## F-43m GaP containing 7.7×10²⁰ cm⁻³ of Cd_Ga defects (3.12% of Ga sites), periodic neutral impurities, r2SCAN lattice of the undoped host, spin-orbit coupling neglected
TASK on r2SCAN geometries results
remark: not checked against measurements
EV − EF: 0.207 eV
εc − εF: 2.502 eV